Relaxed structures from a DFT study of a Ge dangling bond (backed by three O) near the interface of GeO2 on Ge(001)

They can include metastable forms and reference structures, such as a clean host or a free molecule. Learned potentials proposed many of the starting structures, and made any amorphous part.

A reaction's end (ClGe124H7O63), relaxed in HSE06:
195
Lattice="11.3532 0 0 0 11.3532 0 0.4811 -0.3806 28.5721" pbc="T T T"
O 8.138 2.053 -0.002
H 4.337 9.321 0.083
O 5.025 4.868 0.2
O 5.81 0.565 0.565
O 8.59 8.25 0.838
O 3.17 2.836 0.875
H 11.189 5.429 1.049
Ge 7.206 1.361 1.331
Ge 2.037 7.426 1.293
Ge 9.775 9.488 1.341
Ge 1.985 1.653 1.472
Ge 3.865 9.17 1.513
Ge 4.285 4.032 1.567
Ge 10.216 4.365 1.559
Ge 7.469 7.128 1.692
Ge 0.206 8.395 2.67
Ge 3.057 11.177 2.736
Ge 8.607 11.195 2.674
Ge 0.195 2.747 2.786
Ge 2.942 5.64 2.778
Ge 5.919 2.775 2.859
Ge 5.742 8.36 2.884
Ge 8.758 5.597 3.045
Ge 10.076 1.264 4.109
Ge 4.494 1.25 4.187
Ge 1.558 4.198 4.221
Ge 1.527 9.873 4.168
Ge 7.192 9.865 4.194
Ge 7.271 4.165 4.329
Ge 4.4 6.912 4.298
Ge 10.229 7.049 4.285
Ge 3.029 2.725 5.553
Ge 8.717 2.689 5.618
Ge 2.966 8.423 5.598
Ge 8.685 8.458 5.582
Ge 0.115 11.251 5.605
Ge 5.821 5.542 5.722
Ge 0.207 5.585 5.706
Ge 5.861 11.255 5.685
Ge 1.574 1.33 6.978
Ge 10.108 4.137 7.047
Ge 7.279 7.024 7.018
Ge 4.406 9.819 7.034
Ge 7.295 1.311 7.075
Ge 4.405 4.1 7.081
Ge 1.615 7.004 7.091
Ge 10.072 9.844 7.059
Ge 2.981 -0.093 8.406
Ge 0.188 2.729 8.449
Ge 8.674 5.582 8.42
Ge 5.848 8.413 8.45
Ge 8.684 -0.102 8.507
Ge 5.855 2.711 8.477
Ge 3.018 5.561 8.494
Ge 0.149 8.409 8.46
Ge 7.269 4.178 9.847
Ge 1.593 9.834 9.839
Ge 4.397 1.296 9.854
Ge 10.133 1.319 9.891
Ge 1.584 4.136 9.9
Ge 4.457 6.985 9.888
Ge 10.078 6.978 9.869
Ge 7.243 9.827 9.902
Ge 8.709 2.789 11.248
Ge 0.201 -0.129 11.28
Ge 5.777 -0.12 11.286
Ge 3.021 2.715 11.307
Ge 5.853 5.548 11.301
Ge 11.498 5.563 11.283
Ge 3.024 8.436 11.26
Ge 8.666 8.392 11.302
Ge 7.204 1.394 12.568
Ge 1.594 7.006 12.633
Ge 1.631 1.251 12.719
Ge 4.425 4.15 12.738
Ge 10.108 4.158 12.743
Ge 7.239 6.97 12.726
Ge 10.133 9.808 12.683
Ge 4.385 9.831 12.77
Ge 8.628 -0.034 13.878
Ge 5.853 2.716 14.138
Ge 11.574 2.682 14.077
Ge 2.968 5.602 14.081
Ge 5.784 8.364 14.145
Ge 11.589 8.382 14.118
Ge 8.683 5.601 14.153
Ge 2.994 -0.123 14.272
Ge 7.317 9.862 15.302
Ge 10.066 1.246 15.36
Ge 1.629 4.115 15.485
Ge 4.523 1.258 15.645
Ge 7.261 4.163 15.55
Ge 4.277 7.016 15.614
Ge 10.187 6.962 15.55
Ge 1.558 9.767 15.718
Ge 9.175 8.945 16.551
Ge 10.894 10.765 16.71
Ge 8.947 2.88 16.766
Ge 3.337 3.029 16.903
Ge 11.351 5.259 16.879
Ge 5.644 5.449 16.869
Ge 6.027 11.119 16.894
O 10.095 4.094 17.291
Ge 2.948 8.387 17.27
O 4.501 4.238 17.49
H 6.911 0.613 17.808
H 0.59 5.625 18.22
O 6.397 6.4 18.169
O 8.421 8.816 18.158
O 10.826 0.139 18.339
O 8.457 2.153 18.308
O 2.537 2.466 18.377
Ge 4.702 9.706 18.373
O 2.095 7.411 18.557
O 3.966 11.058 19.245
O 10.679 7.481 19.317
O 6.751 3.884 19.564
Ge 9.204 8.386 19.65
O 5.51 8.707 19.6
Ge 6.369 7.197 19.725
O 1.11 9.7 19.651
Ge 8.254 3.002 19.806
Ge 0.959 7.97 19.777
Ge 11.099 10.766 19.889
Ge 2.625 2.959 20.044
O 9.643 3.973 20.17
O 3.863 4.161 20.264
O 7.965 7.458 20.423
O 1.129 3.734 20.452
O 9.733 9.831 20.485
Ge 5.515 4.395 20.708
Ge 3.979 0.211 20.897
O 5.661 6.117 20.917
O 11.56 0.67 20.962
O 2.917 1.572 21.05
O 8.042 1.879 21.127
O 5.612 0.649 21.336
Ge 10.969 3.865 21.294
O 1.22 7.554 21.45
O 3.495 10.231 21.891
Ge 6.581 1.88 22.074
O 10.904 5.381 22.099
O 5.887 3.481 22.151
O 10.688 2.691 22.541
Ge 11.274 1.058 22.635
O 5.686 8.435 22.587
Ge 0.405 6.718 22.764
O 10.116 -0.064 23.238
Ge 4.407 9.497 23.174
O 3.364 2.908 23.639
O 10.417 7.532 23.585
O 1.309 0.985 23.681
O 6.96 1.518 23.733
O 7.684 6.427 23.686
Ge 6.099 7.182 23.762
O 4.633 6.194 23.896
O 1.677 6.285 23.877
O 3.213 8.644 24.11
O 5.039 10.816 24.131
H 4.031 3.379 24.159
Ge 3.163 6.95 24.53
Ge 6.58 0.055 24.625
Ge 2.089 2.247 24.602
Ge 9.214 6.711 24.587
O 7.95 10.34 24.554
Ge 9.547 -0.311 24.872
H 6.437 2.978 24.915
O 0.924 3.509 24.885
O 10.015 5.244 25.107
O 6.02 8.206 25.188
Cl 5.735 3.791 25.632
O 10.465 9.771 25.608
H 9.5 0.96 25.697
O 2.776 1.539 26.04
Ge 11.21 4.31 25.981
O 8.711 7.61 26.011
O 6.47 0.627 26.268
O 3.068 6.703 26.26
Ge 7.083 7.996 26.537
O 1.687 10.227 26.491
O 10.358 3.022 26.814
Ge 11.536 9.464 26.921
O 0.481 7.756 26.967
Ge 2.663 0.172 27.093
O 0.838 5.12 27.19
O 6.396 6.625 27.346
Ge 1.741 6.62 27.423
O 4.212 10.795 27.441
O 6.902 9.448 27.488
Ge 5.949 10.93 27.549
O 8.158 4.386 27.748
Ge 9.378 3.232 28.256
O 1.813 0.654 28.536
Ge 6.962 5.432 28.491
O 10.83 9.93 28.452

A reaction's end (ClGe124H7O63), relaxed in HSE06:
195
Lattice="11.3532 0 0 0 11.3532 0 0.4811 -0.3806 28.5721" pbc="T T T"
O 5.012 4.818 0.143
H 4.313 9.408 0.103
H 10.685 1.232 0.338
O 5.768 0.576 0.489
H 10.068 1.472 0.679
O 3.142 2.854 0.842
O 8.553 8.238 0.819
H 11.108 5.513 1.039
Ge 7.124 1.404 1.294
Ge 2.066 7.476 1.312
Ge 9.736 9.495 1.27
Ge 1.985 1.664 1.469
Ge 4.256 4.046 1.539
Ge 3.862 9.236 1.537
Ge 10.165 4.45 1.613
Ge 7.419 7.147 1.693
Ge 0.182 8.432 2.63
Ge 8.582 11.233 2.605
Ge 0.179 2.795 2.757
Ge 2.945 5.67 2.769
Ge 3.04 11.219 2.777
Ge 5.866 2.79 2.861
Ge 5.727 8.405 2.892
Ge 8.711 5.658 3.09
Ge 10.056 1.294 4.067
Ge 4.47 1.284 4.218
Ge 1.548 4.229 4.205
Ge 1.493 9.894 4.16
Ge 7.193 9.914 4.171
Ge 7.236 4.18 4.326
Ge 4.393 6.939 4.293
Ge 10.213 7.108 4.283
Ge 11.439 -0.069 5.585
Ge 8.701 2.707 5.596
Ge 3.005 2.762 5.56
Ge 2.944 8.444 5.585
Ge 8.674 8.511 5.578
Ge 5.858 -0.073 5.681
Ge 0.192 5.619 5.684
Ge 5.802 5.566 5.721
Ge 1.552 1.353 6.965
Ge 10.094 4.161 7.02
Ge 7.27 7.053 6.999
Ge 4.394 9.838 7.015
Ge 7.288 1.336 7.069
Ge 4.387 4.129 7.082
Ge 1.6 7.026 7.081
Ge 10.058 9.883 7.058
Ge 2.968 -0.072 8.385
Ge 0.168 2.752 8.431
Ge 8.664 5.604 8.398
Ge 5.835 8.432 8.433
Ge 11.489 8.434 8.445
Ge 8.671 -0.074 8.507
Ge 5.844 2.734 8.464
Ge 3 5.585 8.489
Ge 4.388 1.311 9.834
Ge 7.261 4.2 9.83
Ge 10.068 6.995 9.849
Ge 1.586 9.852 9.822
Ge 10.123 1.343 9.883
Ge 1.569 4.151 9.884
Ge 4.449 7.004 9.875
Ge 7.231 9.844 9.886
Ge 8.698 2.81 11.235
Ge 3.017 8.452 11.244
Ge 0.195 -0.111 11.262
Ge 5.766 -0.105 11.268
Ge 3.011 2.727 11.286
Ge 5.845 5.563 11.286
Ge 11.486 5.577 11.264
Ge 8.655 8.404 11.282
Ge 7.195 1.408 12.549
Ge 1.589 7.012 12.611
Ge 1.629 1.261 12.701
Ge 4.416 4.158 12.716
Ge 10.101 4.173 12.727
Ge 7.234 6.982 12.709
Ge 10.127 9.818 12.658
Ge 4.379 9.842 12.753
Ge 8.622 -0.024 13.852
Ge 5.84 2.722 14.119
Ge 11.574 2.694 14.053
Ge 2.962 5.606 14.062
Ge 8.677 5.611 14.138
Ge 5.779 8.374 14.126
Ge 11.584 8.387 14.088
Ge 2.99 -0.117 14.255
Ge 10.07 1.25 15.327
Ge 7.315 9.871 15.278
Ge 1.628 4.117 15.47
Ge 7.253 4.168 15.525
Ge 10.189 6.969 15.527
Ge 4.519 1.259 15.632
Ge 4.277 7.016 15.591
Ge 1.559 9.758 15.688
Ge 9.175 8.952 16.519
Ge 8.943 2.881 16.723
Ge 10.903 10.764 16.67
Ge 3.335 3.027 16.892
Ge 11.346 5.261 16.859
Ge 5.643 5.451 16.853
Ge 6.02 11.113 16.878
O 10.065 4.116 17.25
Ge 2.938 8.367 17.249
O 4.504 4.236 17.47
H 6.896 0.602 17.804
O 8.418 8.803 18.122
H 0.576 5.596 18.211
O 6.385 6.406 18.156
O 10.893 0.129 18.301
O 8.48 2.146 18.265
Ge 4.691 9.69 18.349
O 2.54 2.467 18.369
O 2.091 7.359 18.516
O 3.958 11.053 19.207
O 10.666 7.447 19.29
O 6.806 3.9 19.533
Ge 9.208 8.383 19.611
O 5.497 8.7 19.587
O 1.137 9.627 19.627
Ge 6.368 7.195 19.716
Ge 0.956 7.901 19.748
Ge 8.299 2.997 19.765
Ge 11.155 10.734 19.841
Ge 2.663 2.944 20.04
O 9.705 3.942 20.15
O 3.904 4.147 20.234
O 7.966 7.474 20.404
O 9.758 9.835 20.417
O 1.177 3.71 20.495
Ge 5.558 4.374 20.68
Ge 4.027 0.199 20.861
O 11.689 0.63 20.893
O 5.689 6.096 20.909
O 2.985 1.57 21.052
O 8.082 1.863 21.064
O 5.667 0.637 21.257
Ge 10.997 3.78 21.308
O 1.208 7.441 21.412
O 3.559 10.203 21.843
Ge 6.632 1.855 22.031
O 5.92 3.451 22.118
O 10.939 5.245 22.205
O 10.682 2.551 22.498
O 5.712 8.348 22.536
Ge 11.368 0.958 22.575
Ge 0.408 6.648 22.763
O 10.318 11.005 23.03
Ge 4.476 9.466 23.119
O 10.38 7.468 23.517
O 7.086 1.447 23.642
O 1.381 0.959 23.65
O 3.382 2.902 23.677
O 7.688 6.333 23.698
Ge 6.114 7.113 23.732
O 4.651 6.115 23.919
O 1.687 6.295 23.907
O 3.26 8.625 24.039
H 3.888 3.603 24.097
O 5.132 10.781 24.055
O 7.982 10.21 24.4
Ge 6.677 0.029 24.547
Ge 3.198 6.954 24.519
Ge 2.081 2.238 24.615
Ge 9.218 6.663 24.588
Ge 9.655 10.69 24.602
O 0.891 3.472 24.895
O 6.02 8.173 25.131
O 10.101 5.277 25.172
O 10.527 9.474 25.451
Cl 9.77 1.11 25.703
Ge 11.308 4.365 26.045
O 8.674 7.557 26.002
O 2.749 1.544 26.069
O 6.536 0.582 26.19
O 3.166 6.8 26.258
O 1.634 10.245 26.415
Ge 7.048 7.97 26.507
Ge 11.54 9.387 26.855
O 10.478 3.212 27.044
O 0.548 7.706 27.022
Ge 2.673 0.124 27.053
O 1.076 5.105 27.167
O 6.303 6.642 27.334
O 4.235 10.732 27.282
Ge 1.876 6.642 27.447
O 6.906 9.43 27.446
Ge 5.962 10.916 27.469
O 8.13 4.51 27.672
Ge 9.302 3.378 28.322
O 10.736 9.873 28.325
Ge 6.899 5.465 28.477
O 1.903 0.509 28.566
O 8.436 1.862 28.559
